First-principles data

crystal & symmetry & case & method & surface energy σ [J/m^2] \\
\hline
Ti$_{3}$Cu$_{4}$ & I4/mmm & (101)-oriented surface, terminated by a half-occupied layer of Ti over Cu and Ti & r²SCAN & 2.3 \\
Heusler CuAuZn$_{2}$ & Fm$\bar{3}$m & (111)-oriented surface, terminated by a half-occupied layer of Cu over Zn & r²SCAN & 1.2 \\
Y$_{5}$PtBi$_{2}$ & Pnma & (001)-oriented surface, terminated by 2 Y over Y & r²SCAN+rVV10 & 1.0 \\
Sc$_{10}$Ge$_{6}$C & P$\bar{3}$1m & (0001)-oriented surface, terminated by a half-occupied layer of Sc over 3 Ge & r²SCAN & 1.2 \\